Computed values

Li2FeInO4 in I-4m2; HSE06 with independent particles, at long wavelengths; long-wave birefringence by independent particles on HSE06's bands: 0.043; long-wave refractive index by independent particles on HSE06's bands: 1.98
PbTi3O7 in P21/m; HSE06 with independent particles, at long wavelengths; long-wave birefringence by independent particles on HSE06's bands: 0.116; long-wave refractive index by independent particles on HSE06's bands: 2.05
Ag₂MgF₈ in P2₁/c; HSE06 with independent particles, at long wavelengths; long-wave birefringence by independent particles on HSE06's bands: 0.410; long-wave refractive index by independent particles on HSE06's bands: 1.71
Cs₂AgF₄ in Cmce; HSE06 with independent particles, at long wavelengths; long-wave birefringence by independent particles on HSE06's bands: 0.044; long-wave refractive index by independent particles on HSE06's bands: 1.66